| Crystal | Symmetry | Case | Functional | Lattice constant a [Å] | Lattice constant c [Å] | Mean distance from the doped site to its 6 nearest neighbours [Å] | Change in volume per atom [%] |
|---|---|---|---|---|---|---|---|
| AlIn2P3 | P-3m1, no. 164 | germanium-for-aluminum substitution, 1 in every 4 substituted | GGA-PBEsol | 3.759 | 9.274 | 2.572 | 0.319 |